Simulation summary

Al1 Co1 Ta4 (#124) by r2SCAN+rVV10 -> density of states within about 0.4 eV of the Fermi level 0.777 states/eV per atom
S1 Se7 Ta2 W2 (#156), Se_Ta (q = 0) center (site 2 of 2), 36-atom cell by rVV10 -> density of states within about 0.4 eV of the Fermi level 0.280 states/eV per atom
Al1 C1 Sc2 Y1 (#123) by r2SCAN+SOC -> density of states within about 0.4 eV of the Fermi level 0.297 states/eV per atom
V2CrC2 (Cmc21) by TM -> density of states within about 0.4 eV of the Fermi level 0.648 states/eV per atom
N4 Nb3 V1 (#156), Vac_N (q = 0) center (site 3 of 4), 32-atom cell by r²SCAN -> density of states within about 0.4 eV of the Fermi level 0.536 states/eV per atom
La2Ni3Zn5 (P-4m2), neutral Ni vacancy (4-fold site), 30-atom cell by MS-PBEl -> density of states within about 0.4 eV of the Fermi level 0.600 states/eV per atom
Ag1 Ca2 Cu3 Sn4 (#21), Y_Ca center, 1 in 6 by HSE06 (remark: doubtful) -> density of states within about 0.4 eV of the Fermi level 0.310 states/eV per atom
Mn2 N1 (#162) by GGA-PBEsol -> density of states within about 0.4 eV of the Fermi level 0.944 states/eV per atom, spin polarisation near the Fermi level 6.91 %, largest spin moment on one atom 1.672 μB; vs lab value: Mn2 N1 (ξ-Fe2N type, Pbcn): ordered moment = 1.4 μB (for Mn, 230 K, neutron diffraction)
NiCo2S4 (Fd-3m), neutral Ni vacancy, 28-atom cell by LDA -> density of states within about 0.4 eV of the Fermi level 0.641 states/eV per atom
Al1 C1 Zr3 (#63), Hf_Zr center (15-fold site), 1 in 18 by WC -> density of states within about 0.4 eV of the Fermi level 0.711 states/eV per atom
Zr2V3Al (R-3m), Mo substituting for Zr, 12.5% Mo by SCAN+rVV10 -> density of states within about 0.4 eV of the Fermi level 1.319 states/eV per atom
Ga5 Rh1 Zr3 (#157) by GGA-PBEsol -> density of states within about 0.4 eV of the Fermi level 0.413 states/eV per atom
Y6RuGa2 (P31m) by HSEsol (remark: doubtful: the average over energy may be far from the value at the Fermi level itself, and can even change the other way) -> density of states within about 0.4 eV of the Fermi level 0.728 states/eV per atom
Y3Al2 (P4/mbm), neutral Al-on-Y antisite (4-fold site), 30-atom cell by GGA-PBEsol -> density of states within about 0.4 eV of the Fermi level 1.066 states/eV per atom
Co8 Ir2 Ni1 Pt1 (#5) by r²SCAN -> density of states within about 0.4 eV of the Fermi level 0.931 states/eV per atom, spin polarisation near the Fermi level -58.43 %, largest spin moment on one atom 1.960 μB
Sc1 Se2 Y1 (#123), Sc_Se (q = 0) center (next to 4 Sc and 2 Y), 32-atom cell by r2SCAN+D3(BJ)-ATM+SOC -> density of states within about 0.4 eV of the Fermi level 0.592 states/eV per atom
Al8 In1 Sr5 (#166), In_Sr (q = 0) center (18-fold site), 28-atom cell by GGA-PBEsol -> density of states within about 0.4 eV of the Fermi level 0.463 states/eV per atom
H3 Np1 (#164), Sr_Np center, 1 in 12 by GGA-PBEsol -> density of states within about 0.4 eV of the Fermi level 1.011 states/eV per atom, spin polarisation near the Fermi level 9.31 %, net spin moment of the cell 4.325 μB, largest spin moment on one atom 2.802 μB
Al4 Nb1 Ni2 Ta1 (#8), W_Ta center, 1 in 4 by r²SCAN -> density of states within about 0.4 eV of the Fermi level 0.670 states/eV per atom
Nb1 Se1 Ti1 (#129) by r2SCAN+D3(BJ) -> density of states within about 0.4 eV of the Fermi level 0.586 states/eV per atom
Au1 Pd5 Sr8 (#82) by r2SCAN+D3(BJ)-ATM -> density of states within about 0.4 eV of the Fermi level 0.462 states/eV per atom
Fe1 In2 Mg6 Pd5 (#12), middle pair by r²SCAN -> density of states within about 0.4 eV of the Fermi level 0.369 states/eV per atom, spin polarisation near the Fermi level -5.38 %, net spin moment of the cell 5.17 μB, largest spin moment on one atom 2.811 μB, interaction energy of the pair (negative for attraction) -0.054 eV
Co1 Ni4 Si10 (#12) by r2SCAN+SOC -> density of states within about 0.4 eV of the Fermi level 0.199 states/eV per atom
S2 Ti1, Ta_Ti center in a sheet, 11.1% Ta by LDA -> density of states within about 0.4 eV of the Fermi level 0.310 states/eV per atom